Computed values

compound, space group, case, method, hole mass (harmonic mean over directions) [m_e], energy relative to the unstrained cell [meV/atom], "uniaxial stress, positive in tension [GPa]"
ordered Cd0.8Zn0.2Se, I-4m2, -0.8% uniaxial strain along [001], r²SCAN, 0.247, 0.182, -0.230